- CCHOH* dissociation to CCHO* + H* at the (111) surface of iridium: harmonic transition-state theory on RPBE//rev-vdW-DF2 lg(k$_{fwd}$/s⁻¹) at 200 °C 9.0, lg(k$_{fwd}$/s⁻¹) at 300 °C 9.7, lg(k$_{fwd}$/s⁻¹) at 400 °C 10.3, log10 of the reverse rate coefficient in s⁻¹ per surface site at 300 °C, for unit coverages of the reacting species 8.7
- reaction Ru(Me-amd)(CO)* → Ru(Me-amd)* + CO* on Ru(10-15), Me-amd: N,N'-dimethylacetamidinate: harmonic transition-state theory on RPBE//rev-vdW-DF2 lg(k$_{fwd}$/s⁻¹) at 200 °C 11.6, lg(k$_{fwd}$/s⁻¹) at 300 °C 11.8, lg(k$_{fwd}$/s⁻¹) at 400 °C 12.0, log10 of the reverse rate coefficient in s⁻¹ per surface site at 300 °C, for unit coverages of the reacting species 13.1